PBE0-D3(BJ)/SMD//B3LYP-D4 run on aqueous cleavage of the Si-O bond of Si(OH)3-OAl(OH)3⁻ (a cluster model of a silicate of Al) by water (helped by H3PO4), 3 further explicit waters, etchant at 1 mol/L, associative path (remark: this method missed its lab check; in ωB97M-V/SMD it lies below a neighboring minimum, so is no barrier from that side; includes the metal's uptake of water; the metal may hold too few waters; forms with a further bridge, which can be much lower, were left out) finished: first transition-state free energy with respect to infinitely separated reactants (silicon–oxygen bond formation and hydrogen transfer, 25 °C) = 47.6 kJ mol⁻¹, Gibbs free energy of the second transition state (H transfer) relative to the separated reactants at 25 °C = 41.0 kJ mol⁻¹
HSE06 hybrid DFT run on an O vacancy near the interface of orthorhombic HfO2(100) on amorphous Al2O3, 5.8 Å into the orthorhombic HfO2 from interface 2, at a site bonded to 3 Hf (remark: one site in one model; a metastable level; this method missed its lab check) finished: (0/-1) charge transition level above the VBM of orthorhombic HfO2 = 5.44 eV, adiabatic (0/-1) trap level below the orthorhombic HfO2 conduction band = 0.59 eV, thermodynamic charge-state transition energy (0/-1) measured from the valence band top of amorphous Al2O3 = 4.88 eV, (0/-1) charge transition level below the CBM of amorphous Al2O3 = 0.56 eV, (-1/-2) charge transition level above the VBM of orthorhombic HfO2 = 5.35 eV, adiabatic (-1/-2) trap level below the orthorhombic HfO2 conduction band = 0.69 eV
PBEsol on r2SCAN+rVV10 geometries run on orthorhombic (Pca2_1) Hf0.5Zr0.5O2(001) ferroelectric capacitor with Ti-terminated TiN(111) electrodes at zero bias, 8 cation planes thick, ordered alloy, rock-salt TiN strained to fit the film, abrupt single-domain model, polarization counted from cubic fluorite, with Al in place of the metal of the electrode's first plane at its top interface, at the top electrode (remark: the same calculation in r2SCAN+rVV10 missed its lab check; electrons in the film probably pin an interface's barrier; includes any change in the interface's bonding) finished: change in the interfacial barrier E_C − E_F on ferroelectric switching (P away from minus toward the electrode) = 0.42 eV
r2SCAN meta-GGA run on tungsten silicide [I4/mmm], vacancy-assisted potassium migration, on Si's site, paired with a vacancy of Si finished: Bader charge on K at the saddle point = 0.43 e, transition-state potassium magnetic moment = 0 μB, V_rel (saddle point) = 11.3 Å³, shortest K-W interatomic distance at the saddle point = 2.45 angstrom, shortest K-Si interatomic distance at the saddle point = 2.66 angstrom
r2SCAN meta-GGA run on Ti2CN [I41/amd], point defect O_i, most stable site, O takes a site of N and pushes that atom out, O next to 6 Ti and 1 C, one N atom moved from its own site to a site of C, host C displaced off the lattice sites, O taken from H2O with release of H2 (remark: not checked against measurements; the lowest interstitial has a host atom off its site, which may take a high barrier to reach; in the undisturbed crystal it would dissolve less, bind to vacancies much more strongly and perhaps move faster) finished: solution energy without ZPE correction = 3.22 eV, ZPE-corrected solution energy = 2.99 eV
optB86b-vdW run on bilayer of GaSe-type GaInS2 (S-In-Ga-S from the bottom) on GaSe sliding from AbbA BaaB to AbbA CbbC stacking, sites lettered from the bottom, anions in capitals, strained to a common lattice (remark: not checked against measurements) finished: lattice constant = 3.749 angstrom, change in the vacuum-to-vacuum electric potential difference, top minus bottom = 7.1 mV, switchable 2D polarisation (half the magnitude of the change in vertical dipole per unit area) = 0.032 pC/m
r2SCAN meta-GGA run on cubic diamond (carbon), Ge_C-H_i associate, charge +1, C1 symmetry, local vibrational mode: the 2nd highest of 2 finished: harmonic wavenumber = 1640 cm⁻¹, harmonic frequency calculated in the 96-atom host supercell with one k-point = 1717 cm⁻¹, harmonic wavenumber with deuterium substituted for the hydrogen atom of the defect = 1410 cm⁻¹
r2SCAN+rVV10 on rescaled rev-vdW-DF2 geometries run on layer of O adatoms on Ru(10-11), 4.5 O atoms/nm² (remark: the same calculation in rev-vdW-DF2 missed its lab check on pure metals) finished: per-O average adsorption energy relative to gaseous H2O minus gaseous H2, negative if exothermic = -0.59 eV
r2SCAN molecular dynamics run on rearranged form of fluorinated wurtzite ZnO(10-10), with F, recoil ejection of Zn from the surface, kick along the outward normal to the Zn atom, which has 4 Zn-F and 1 Zn-O bonds to the surface and lies 1.34 Å below the highest atom, 1.34 nm² cell at 0 K (remark: not checked against measurements; may be off, as the trajectory didn't conserve energy well; it passes close to another atom) finished: threshold recoil energy at which the Zn leaves as ZnF2 = 4.78 eV
r2SCAN+rVV10 run on amorphous InGaZnO4 with 6.9 OH per nm², loss peak (mostly the symmetric C-H stretch of CH3 bonded to C) in the infrared difference spectrum (after less before, reacting groups only, field normal to the surface, 20 cm-1 line width) of the step O-SiH2(NHtBu)* + H2O → O-SiH2(OH)* + tBuNH2 (earlier: SiH2(NHtBu)2 binds at O-H and loses NHtBu as tBuNH2), 1.2 nm² cell (remark: not checked against measurements; one small patch, and a learned potential made the glass; the product may have lower forms) finished: IR band strength lost per cell, taken as that of one line with the same peak amplitude = 8.6 km/mol
r2SCAN meta-GGA run on amorphous In-Zn oxide (In:Zn = 5:1), In atom (bonded to 6 O; 2.55 Å from the defect) at interstitial H (charge +1; as a hydroxyl; nearest metals In at 2.4 Å, In at 2.6 Å, Zn at 2.8 Å, In at 2.8 Å and In at 2.8 Å) (remark: not checked against measurements; a learned potential made the glass; without the cell's charged background, about 0.2 eV higher per unit of positive charge; with the core hole its sign may differ) finished: In 1s binding energy shift without final-state effects, relative to the In average in the defect-free film = 0.03 eV, defect-induced initial-state shift in the In 1s binding energy of the same atom = 0.26 eV
r2SCAN ΔSCF on HSE06 geometries run on amorphous SiO2 on amorphous InGaZnO4, O atom (bonded to 2 Si at 1.63 Å with an angle of 131°; 4.9 Å from the defect's centre; 5.5 Å into the amorphous SiO2 from the other interface) at an O vacancy (charge 0; 3.0 Å into the amorphous SiO2 from the interface) in a stack (remark: atoms' shifts narrowly missed their lab check; one small model of the interface) finished: ΔBE (O 1s, same atom, with defect minus without) = -0.04 eV
HSE06 hybrid DFT run on Zn on Al's site near the interface of amorphous Al2O3 on amorphous InGaZnO4, 0.9 Å into the amorphous Al2O3 from interface 1, at a site bonded to 4 O, Fermi level at the VBM of amorphous InGaZnO4, against hcp Zn and fcc Al (remark: one site in one model; includes a wider rearrangement of the stack; not converged with the cell's size; a hybrid's energy for a metal is a doubtful reference; not checked against measurements) finished: formation energy (q = +1) = 4.61 eV, formation energy (q = 0) = 5.96 eV
HSE06 ΔSCF on r2SCAN+rVV10 geometries run on amorphous Ta2O5 with a surface OH density of 4.7 nm⁻², C atom (in C3H7AlO; bonded to 3 H and C; 1.6 Å above the adsorbate-free surface's top heavy atom) of the adsorbed product of the step O-H* + O-AlMe(OiPr)* → (O)2Al(OiPr)* + CH4 (earlier: AlMe2(OiPr) monomer binds at O-H and loses Me as CH4), coverage 0.79 per nm² (remark: its lab check passed, but had no case like this; one small patch, and a learned potential made the glass; the surface is metastable, as it has a lower form; the product may have lower forms) finished: C 1s core-level binding energy (CLBE, from the surface's pre-adsorption vacuum level, aligned to one measured peak) = 289.78 eV
HSE06 hybrid DFT run on m-hafnium(IV) oxide, point defect Ag_Hf, charge -2, spin 1/2, about C1 symmetry, nucleus: O with 2 Hf at 1.99 to 2.06 Å and 1 Ag at 2.06 Å, 2.06 Å from the atom with the most spin finished: ¹⁷O A-tensor eigenvalue of smallest magnitude = -41.3 MHz, intermediate-magnitude principal value of the ¹⁷O hyperfine tensor = -42.2 MHz, largest-magnitude principal value of the ¹⁷O hyperfine tensor = -110 MHz, core contribution to the ¹⁷O Fermi contact term = 18.9 MHz
DD-RSH-CAM run on InAl3P4 [P-43m], interstitial Ta, an ordered alloy (remark: a lower state may be missing; this method missed its lab check on levels) finished: luminescence band width at 300 K for capture of a hole by the defect with charge +1 = 0.23 eV